Calculated properties

formula; symmetry; case; method; remark; formation energy [eV]
hexagonal SnHf3N2; No. 194; neutral missing hafnium atom (V_Hf) (6-fold site), pure-element reservoirs, 36-atom supercell; HSE06; doubtful: it includes the strain energy of another functional's geometry; 2.90
Hf2Ta2C3N; Pmmm; neutral C vacancy (next to 4 Hf and 2 Ta), 32-atom cell, from the pure elements; mBEEF; doubtful: it includes the strain energy of another functional's geometry; 1.64
SnPt3S4Se4; Cm; neutral S-on-Pt antisite (next to 3 S and 3 Se), 36-atom cell, from the pure elements; HSE06+D3(BJ); doubtful: it includes the strain energy of another functional's geometry; 2.99
monoclinic In8P5Sb3; No. 8; neutral missing indium atom (V_In) (site 2 of 8), pure-element reservoirs, 32-atom supercell; HSE06; doubtful: it includes the strain energy of another functional's geometry; 2.55
low-cristobalite beryllium difluoride; -; neutral interstitial fluorine (F_i), 48-atom host supercell, Be-rich regime; r2SCAN+D3(BJ); doubtful: it includes the strain energy of another functional's geometry; 6.70
Sn7Ge9; P1; neutral Ge-on-Sn antisite (site 4 of 7), 32-atom cell, Sn-rich; PET-OMat-S (machine-learned potential); -; -0.14
Ta14WMo; P4/mmm; neutral Ta vacancy (site 4 of 5), 32-atom cell, from the pure elements; HSE06; doubtful: it includes the strain energy of another functional's geometry; 3.55
tetragonal Ga6Y; No. 125; neutral yttrium on the gallium site (Y_Ga) (5-fold site), 28-atom host supercell, Ga-rich regime; HSE06; doubtful: it includes the strain energy of another functional's geometry; 4.08
tetragonal NiCu3Ca2As4; No. 115; neutral copper on the calcium site (Cu_Ca), pure-element reservoirs, 30-atom supercell; r²SCAN; -; 3.80
rhombohedral ZnFr4P2; No. 166; neutral phosphorus on the zinc site (P_Zn), pure-element reservoirs, 28-atom supercell; PBEsol; -; 1.39
rhombohedral Ni8LaCa3; No. 160; neutral missing calcium atom (V_Ca) (next to 1 Ca, 3 La and 12 Ni), pure-element reservoirs, 36-atom supercell; HSE06; doubtful: it includes the strain energy of another functional's geometry; -0.20
monoclinic Al4GaIn3N8; No. 6; neutral missing nitrogen atom (V_N) (site 1 of 8), pure-element reservoirs, 32-atom supercell; r²SCAN; -; 4.93
MgZrNb2O8; C2; neutral Mg-on-Nb antisite (site 2 of 2), 24-atom cell, from the pure elements; r2SCAN+rVV10; -; 8.33
Hf2TiC3; P-3m1; neutral Hf vacancy (site 2 of 2), 48-atom cell, from the pure elements; r²SCAN; doubtful: the cell's symmetry or starting geometry may have kept it from a lower structure; 10.01
Ca2AgZn4Ge3; P-4m2; neutral Ca vacancy, 30-atom cell, from the pure elements; HSE06; doubtful: it includes the strain energy of another functional's geometry; 2.83
cubic ZnCoRuTa; No. 216; neutral missing ruthenium atom (V_Ru), pure-element reservoirs, 32-atom supercell; MACE-MPA-0 (machine-learned potential); -; 1.47